| Compound | Symmetry | Method | Energy of mixing ΔE_mix (reference states: GeO2 and SiO2, both in space group C2/m) [meV per atom] |
|---|---|---|---|
| Si2GeO6 | Cm, monoclinic | rigid-ion Morse (force field) | 20.80 |